## Ag3ICl2Br6 (C2/m, monoclinic)
TASK results
hole mass (harmonic mean over directions): 1.170 m_e

## SrCaNF (R3m, rhombohedral)
PBEsol results
remark: doubtful
hole mass (harmonic mean over directions): 2.779 m_e

## AlGa4N3As2 (P1, triclinic)
PBEsol results
remark: doubtful
hole mass (harmonic mean over directions): 1.471 m_e

## La4Cs4Se3STe4 (R3m, rhombohedral)
PBEsol results
hole mass (harmonic mean over directions): 0.556 m_e
shear modulus (Hill average): 16.67 GPa
Young's modulus (Hill average): 42.34 GPa
elastic constant C11: 54.25 GPa
elastic constant C12: 17.28 GPa
elastic constant C13: 20.16 GPa

## BaSrSnO4 (Cmcm)
PBEsol+D3 results
remark: doubtful
hole mass (harmonic mean over directions): 1.360 m_e

## Al3GaP4S12Se4 (P1, triclinic)
r²SCAN results
hole mass (harmonic mean over directions): 0.951 m_e
energy of mixing from AlPS3Se and GaPS3Se in the P1 structure: 0.008 meV/atom

## BaHfSe3 (Cmcm, orthorhombic)
r²SCAN results
hole mass (harmonic mean over directions): 0.739 m_e

## Li3BrI2 (Imm2, orthorhombic)
PBEsol results
remark: doubtful
hole mass (harmonic mean over directions): 1.160 m_e

## MgHgZn2Te4 (P3m1)
PBEsol results
hole mass (harmonic mean over directions): 0.160 m_e
shear modulus (Hill average): 16.45 GPa
Young's modulus (Hill average): 43.80 GPa
elastic constant C11: 65.51 GPa
elastic constant C12: 33.18 GPa

## PbNb2V2O11 (R-3m)
PBEsol results
hole mass (harmonic mean over directions): 1.770 m_e
median energy of the optical transitions: 5.394 eV

## InAlS3 (Cmc21)
r²SCAN+D3(BJ)-ATM results
hole mass (harmonic mean over directions): 0.943 m_e

## CaAl2Se4 (I422, tetragonal)
SCAN results
remark: doubtful
hole mass (harmonic mean over directions): 1.010 m_e

## InGa4P4As (R3m, rhombohedral)
SG4 results
hole mass (harmonic mean over directions): 0.172 m_e

## Ag2CdSiS3Se (Cm, monoclinic)
r²SCAN+rVV10 results
hole mass (harmonic mean over directions): 1.008 m_e

## Hf2TiO6 (P42/mnm, tetragonal)
r²SCAN results
hole mass (harmonic mean over directions): 2.146 m_e

## InGaS2 (P63mc), sheet, 2 layers
rev-vdW-DF2 results
remark: doubtful
hole mass (harmonic mean over directions): 3.378 m_e

## Rb2Hg3Sn2S8 (P-1, triclinic)
r²SCAN+D3(BJ)-ATM results
hole mass (harmonic mean over directions): 1.287 m_e

## Ba2Sc2Au2TeSe5 (Pm)
r²SCAN results
hole mass (harmonic mean over directions): 0.490 m_e

## AlGa3S4Se2 (Cm)
r²SCAN results
remark: doubtful
hole mass (harmonic mean over directions): 0.825 m_e

## HfZr2S5Te (P1, triclinic)
HSE06+D3 results
hole mass (harmonic mean over directions): 0.379 m_e
energy of mixing from Hf3S5Te and Zr3S5Te in the R3 structure: 0.608 meV/atom

## MgHgZn2Se4 (Cm)
r²SCAN+D4 results
hole mass (harmonic mean over directions): 0.401 m_e

## Na4AgI5 (R-3m, rhombohedral)
r²SCAN results
hole mass (harmonic mean over directions): 1.129 m_e

## CoI3 (R-3, rhombohedral), nanosheet, 2 layers
PBEsol results
hole mass (harmonic mean over directions): 4.660 m_e

## MgBeSi2As2P2 (C2, monoclinic)
optB86b-vdW results
hole mass (harmonic mean over directions): 0.311 m_e